Computed values

crystal	symmetry	theory	mean specific surface energy of the Wulff polyhedron [J m-2]	flatness of the Wulff construction	elongation of the equilibrium morphology	Wadell sphericity of the Wulff polyhedron	formation energy of a 5 nm nanoparticle [eV/atom]
hexagonal yttrium nickel germanide (YNi3Ge2)	#191	r²SCAN	1.372	1	1.06	0.94	-0.372